DFT results

## baddeleyite (zirconia), defect pair of a C atom occupying an O lattice site and a Ta atom occupying a Zr lattice site, charge 0, spin 1/2, on the O site with 4 Zr at a mean 2.21 Å, about C1 symmetry, nucleus: Zr with 6 O at 2.04 to 2.29 Å and 1 C at 2.35 Å, 2.35 Å from the atom with the most spin
HSE results
remark: hardly checked against measurements for such a metal; this charge is never the stable one; the isotropic part lacks core polarization
b(⁹¹Zr) (axial hf coupling, A∥ = a + 2b): -14.5 MHz